LDA on r²SCAN+rVV10 geometries predicts that an M-phase (P21/c) ZrO₂ (-111) film with 6 layers of metal ions and vacuum on both sides (with 2 H2O taken up on each face, doped with 2 Al for Zr and 1 O vacancy per 44 Å² cell, dopants in the middle layers) (remark: not checked against measurements; sensitive to the arrangement of H) has a size of the change in the vacuum-level discontinuity caused by doping of 0.00 eV. HSE06 gives the P_S defect in freestanding single-layer 2H-MoS₂ at +4% biaxial strain a highest stable charge state of 0.00 e and a stable charge state, min. of -1 e. ωB97X-D3(BJ) gives the gas-phase reaction of Rh(hfac)(CO)₂ with H₂O₂ giving Rh(OOH)(CO)₂ and hexafluoroacetylacetone (enol form) (Hhfac: hexafluoroacetylacetone (enol), hfac: hexafluoroacetylacetonate) a molar reaction entropy Δ_rS at T = 298 K and p = 1 bar of 31.6 J/(mol K) and a zero-point energy correction to the reaction enthalpy of 3.0 kJ/mol. transition-state theory with Eckart tunneling on PBE0-D3(BJ)//ωB97X-D3(BJ) predicts that the gas-phase reaction Hf(MeCp)2(CH3)2 + cyclo[CH2SiH2CH2SiH2] → Hf(CH2SiH2CH2SiH2(cyclo[CHCHCHCHC(CH3)]))(MeCp)(CH3)2 (second reactant: a molecular model of a carbosilane ring of two Si; surface modeled: a low-k organosilicate) (remark: not checked against measurements; another of the model's groups binds in the highest saddle, which may lie too low; part of the path wasn't followed, so the barrier may be higher) has a log10 k at 100 °C (high-pressure limit, k in cm³ molecule⁻¹ s⁻¹) of -44.5, a log10 k at 200 °C (high-pressure limit, k in cm³ molecule⁻¹ s⁻¹) of -38.6, a log10 k at 300 °C (high-pressure limit, k in cm³ molecule⁻¹ s⁻¹) of -34.6 and a log10 k at 400 °C (high-pressure limit, k in cm³ molecule⁻¹ s⁻¹) of -31.8. transition-state theory on rev-vdW-DF2//r²SCAN+rVV10 predicts that the etch step *TaF + *F → TaF2(g) (the Ta is an adatom, and takes F from the terrace) on F-covered Ta(110) (0.8 F atoms per nm² on the terrace) (1.23 nm² cell) (remark: not checked against measurements; a higher saddle may lie on the way; its electronic state is in doubt; the products lie above the transition state) has a log10(k/s⁻¹) for barrier crossing at 25 °C of 2.7, a log10(k/s⁻¹) for barrier crossing at 250 °C of 6.8 and a log10(k/s⁻¹) for barrier crossing at 600 °C of 8.9. transition-state theory on r²SCAN+rVV10 gives one Br atom on free-standing graphene with a divacancy rebuilt as three pentagons and three heptagons (remark: not checked against measurements; bonds of the sheet break open; the atom probably desorbs more easily than it passes; rough, by a factor of ten or more; no tunnelling) a log_10[k(25 °C)/s⁻¹] for crossing the sheet-penetration barrier from the site where it lands of -135.3, a log10 of the prefactor for crossing the barrier through the sheet in s⁻¹, from where it lands, 25 °C of 11.2, a log_10[k(400 °C)/s⁻¹] for crossing the sheet-penetration barrier from the site where it lands of -53.6 and a log10 of the prefactor for crossing the barrier through the sheet in s⁻¹, from where it lands, 400 °C of 11.3. r²SCAN on HSE06 geometries gives Zn_Ga–Zn_Ga in wurtzite GaN (charge 0, spin 1, about Cs symmetry, nucleus: Zn with 4 N at 1.99 to 2.06 Å, part of the defect, 2.06 Å from the atom with the most spin, mean of 2 alike) (remark: probably depends on the cell's size; the isotropic part lacks core polarization) an isotropic hyperfine coupling constant of ⁶⁷Zn of -22.3 MHz and a Zn-67 anisotropic HFCC A_dip (A∥ = A_iso + 2A_dip) of 2.49 MHz. optB88-vdW//rev-vdW-DF2 gives the reaction HfH(NH2)(Cp)* → Hf(NH2)(Cp)* + H* on Hf/N-terminated HfN(100) (remark: the same calculation in rev-vdW-DF2 missed its lab check) an E_TS − E_IS, with the adsorbed reactant as initial state of 0.99 eV. HSE06 predicts that interstitial hydrogen in amorphous indium tin oxide (In:Sn = 5:1) (155-atom sample no. 2, Fermi level at the conduction band minimum, against ½H2) (remark: a learned potential made the glass; not checked against measurements; corrected for the glass's own relaxation) has a minimum formation energy among the sites for charge +1 of -1.86 eV. rev-vdW-DF2 predicts that an ordered monolayer of the phosphonic acid C11H26NO3P (R-PO(OH)2 → RPO3H* + H*, R = 11-aminoundecyl, H* on a surface anion) on uncovered (10-10) surface of hexagonal wurtzite-type ZnO (2.98 molecules per nm², 1 per cell) (remark: this kind of calculation missed its lab check; such tilts were far too large) has a θ_tilt of the chains (vs surface normal) of 55 °. r²SCAN ΔSCF predicts that Ga_Zr–Cl_O in monoclinic ZrO₂ (charge -2, on the O site with 3 Zr at 2.05 to 2.16 Å, atom: Ga with 3 O at 1.89 to 2.24 Å, 1 Cl at 2.54 Å and 1 Zr at 2.87 Å, part of the defect) (remark: such values missed their lab check, which had only other elements) has a Ga 2p binding energy minus that of gallium substituting for zirconium in charge state -1 of -1.14 eV, an initial-state Ga 2p binding-energy shift with respect to the Ga_Zr defect with charge -1 of -0.54 eV and a final-state relaxation contribution to the Ga 2p BE shift (reference: Ga on the Zr sublattice at charge -1) of -0.60 eV. PBEsol gives wz-GaN alloyed with As at an anion fraction of 4.17% (stress-free, Ga48N46As2 cell) (remark: not checked against measurements) a stiffened longitudinal acoustic velocity along c of 7.76 km/s. r2SCAN gives an O atom (bonded to 3 Ga; 1.75 Å from the defect) at interstitial H (charge +1; as a hydroxyl; nearest metals Ga at 2.4 Å, In at 2.6 Å, Ga at 2.7 Å, Ga at 3.1 Å and Ga at 3.2 Å) in a-In–Ga–Zn–O with cation ratio In:Ga:Zn = 3:2:1 (remark: such values missed their lab check; a learned potential made the glass; includes a lasting rearrangement of the glass) a ¹⁷O C_Q of 4.06 MHz and a η_Q of 0.60. r²SCAN+rVV10 predicts that the band of the bend of CH bonded to two C and Hf (mixed with the C-C stretch of CH bonded to two C and Hf; the 4th highest in wavenumber of 6 such; 2 modes per cell) at the reacting site after the step Si-H* + Hf(MeCp)2Me(OMe) → Si-Hf(MeCp)2(OMe)* + CH4 on Si(100)-(2×1) with the dangling bond of each dimer atom saturated by H (1.2 nm² cell) (remark: not checked against measurements; the product may have lower forms) has a surface-normal component of the infrared intensity per cell of 1.2 km/mol. r2SCAN gives a Si vacancy with 3 N in place of 3 C beside it near the interface of SiO2 on the polar faces of 4H-SiC (3.2 Å into the 4H-SiC from interface 1, the Si face, (0001), of 4H-SiC against SiO2) (remark: one site in one model; shallow levels aren't counted) a q(E_F = E_VBM), 4H-SiC of 0.00 e and a stable charge state at the CBM of 4H-SiC of -1 e. r²SCAN on r²SCAN+rVV10 geometries predicts that a surface O atom (bonded to H and Ga, and to Ga of the adsorbate; 0.3 Å below the adsorbate-free surface's top heavy atom) beside the adsorbed product of the step O-GaMe2* + O3 → O-GaMe(OOOMe)* (earlier: GaMe3 binds at O-H and loses Me as CH4) on hydroxyl-covered β-Ga₂O₃(010) slab with 5.8 terminal and 5.8 bridging OH per nm² of surface (coverage 0.73 per nm²) (remark: the product may have lower forms) has a ground-state Bader charge of O of -1.32 e and a Bader charge on O in the core-hole state, including the charge of the hole of -0.82 e.